Calculated properties

Crystal  Space group  System  Theory  Remark  Electron affinity (EA) [eV]
RbLiSe  P4/nmm  (100) surface, 6.8 Å film  HSE06 hybrid DFT  -  1.90
K2NaScF6  No. 87  (100) facet, 8.9 Å thick  DFT (PBEsol)  -  1.81
Sc3InGaN5  Imm2  (010) surface, 9.0 Å film  r2SCAN+rVV10  -  2.87
AgCdInS3  No. 8  (010) facet, 8.1 Å thick  HSE06 hybrid DFT  -  4.12
SrY2F8  No. 5  (001) facet, 10.3 Å thick  HSE12  -  0.99
InAl2P2Sb  No. 119  (100) facet, 4.1 Å thick  sX-LDA  -  3.67
CdHgTe2  No. 62  (001) facet, 12.0 Å thick  HSE12s  -  3.63
Mg3Hg2Se5  No. 119  (100) facet, 8.5 Å thick  BLYP+D3(BJ)  -  3.96
NbTeSeI2  No. 12  two-dimensional (2D) nanosheet, 1 ML  TASK  -  3.38
Cs2ScAgF6  No. 225  (110) facet, 9.5 Å thick  HSE06 hybrid DFT  -  2.80
CsRb4F5  No. 12  (100) facet, 17.4 Å thick  HSE06 hybrid DFT  -  1.05
ZrPd2O6  No. 162  (11-20) facet, 5.1 Å thick  HSE06 hybrid DFT  -  5.78
In4AlSb5  No. 119  (100) facet, 6.9 Å thick  r2SCAN meta-GGA  -  4.47
La2Hf2O5Se2  No. 139  (101) facet, 4.0 Å thick  r2SCAN meta-GGA  -  2.29
MgCd4Se2Te3  No. 160  (11-20) facet, 8.9 Å thick  HSE06 hybrid DFT  -  3.77
BaAu2GeTe4  No. 23  (010) facet, 11.9 Å thick  optPBE-vdW  -  4.71
Rb2AgNbS4  -  (010) slab, thickness ≈ 14 Å  vdW-DF-cx  -  2.95
SrBiBS4  No. 12  (110) facet, 11.2 Å thick  WC  -  3.44
americium oxychloride (AmOCl)  No. 129  (101) facet, 13.6 Å thick  HSE06 hybrid DFT  doubtful  3.66
Ag3TeSe4  No. 31  (110) facet, 11.0 Å thick  r2SCAN+SOC  -  5.16
silicon ditelluride (SiTe2)  -  neutral Te vacancy (site 2 of 2) in a sheet, 24-atom host supercell  DFT (PBEsol)  doubtful: it relaxed to a cell whose proportions differ from the given one's by over 8%  3.85
scandium(III) telluride (Sc2Te3)  No. 167  (0001) facet, 6.6 Å thick  DFT-LDA  -  4.46
SbTeCl  No. 156  two-dimensional (2D) nanosheet, 1 ML  LDA+SOC  doubtful  5.57
Li2RaSnSe4  No. 121  (100) facet, 3.6 Å thick  TASK  -  2.92
LiMgBN2  I-4m2  (100) surface, 7.6 Å film  HSEsol  -  1.96
Cd3SSe2  No. 9  (010) facet, 12.7 Å thick  r2SCAN meta-GGA  -  4.38
CsHg2GaSe4  -  (001) slab, approximately 9 Å thick, indexed in the ordered unit cell, with Cd on the outermost Hg sites  HISS  -  3.46
Ga4AlSb5  No. 119  (100) facet, 4.3 Å thick  r2SCAN meta-GGA  -  3.91
CsBi2F7  -  (100) slab, around 7 Å in thickness, indices relative to the ordered structure's axes  DFT (PBEsol)  -  2.82
tin(II) bromide (SnBr2)  No. 164  two-dimensional (2D) nanosheet, 1 ML  HSE06 hybrid DFT  -  3.99
Hf2PtNiSi2  No. 160  (11-20) facet, 8.3 Å thick  HSE12s  -  3.76
Zn2AlNO2  No. 36  (100) facet, 4.7 Å thick  r2SCAN meta-GGA  -  3.06